Computed values

r2SCAN run on L10 NiCu [No. 123] finished: Δa/a (%) per 1% ΔV/V = 0.34, axial strain ε_c (%) at a volume strain of 1% = 0.32